| Compound | Space group | System | Functional | Remark | Result |
|---|---|---|---|---|---|
| amorphous gallium-zinc oxide (5:1 Ga:Zn) | - | Ga atom (neighbours O at 1.83, 1.84 and 1.93 Å; H at 1.55 Å; nearest metal Zn at 2.97 Å; 1.55 Å from the defect) at an O vacancy holding one H (charge -1; as H on metal; the missing O was bonded to 3 Ga; nearest metals Ga at 1.6 Å, Ga at 2.1 Å, Ga at 2.2 Å, Zn at 3.2 Å and Ga at 3.6 Å) | HSE06 ΔSCF on r2SCAN geometries | not checked against measurements; a learned potential made the glass; metals trap two of the electrons; without the cell's charged background, about 0.2 eV higher per unit of positive charge | core-level Ga 2p binding-energy shift (relative to its element's mean in the defect-free film) -0.50 eV |
| amorphous indium-gallium oxide (1:2 In:Ga) | - | Ga atom (neighbours O at 1.79, 1.82 and 1.84 Å; H at 1.63 Å; nearest metal In at 3.06 Å; 1.63 Å from the defect) at interstitial H (charge -1; as H on metal; nearest metals Ga at 1.6 Å, In at 1.9 Å, Ga at 2.9 Å, Ga at 3.3 Å and In at 3.6 Å) | r2SCAN ΔSCF | not checked against measurements; a learned potential made the glass; usually not the lowest form at this charge; without the cell's charged background, about 0.2 eV higher per unit of positive charge | core-level Ga 2p binding-energy shift (relative to its element's mean in the defect-free film) -0.57 eV |
| beta-gallia | C2/m | carbon–tin defect pair (C_O–Sn_Ga), charge -1, on the O site with 4 Ga at 1.87 to 2.07 Å and the Ga site with 6 O at 1.94 to 2.07 Å, atom: Ga with 1 C at 1.93 Å and 5 O at 1.93 to 2.43 Å, 1.9 Å from the defect | HSE06 ΔSCF on r2SCAN geometries | such values missed their lab check, which had only other elements | core-level Ga 2p binding-energy shift (relative to the same site in the perfect crystal) -1.10 eV; core-level Ga 2p binding-energy shift (relative to the mean over Ga's sites in the perfect crystal) -1.14 eV |